Cl-terminated Si(100)-(2×1) (one Cl per dimer atom), recoil ejection of Cl from the surface, kick 50° from the outward normal at a random open azimuth to the Cl atom, which has 1 Cl-Si bond to the surface and is outermost, 1.18 nm² cell at 0 K, one trajectory after a recoil of 5.899 eV by r²SCAN molecular dynamics -> normal translational energy E_n of Cl at time 16.68 fs 1.35 eV, normal translational energy E_n of Cl at time 39.2 fs 0.58 eV, normal translational energy E_n of Cl at time 68.08 fs 0.51 eV, normal translational energy E_n of Cl at time 99.98 fs 0.49 eV, normal translational energy E_n of Cl at time 129.4 fs 0.47 eV, normal translational energy E_n of Cl at time 162.96 fs 0.46 eV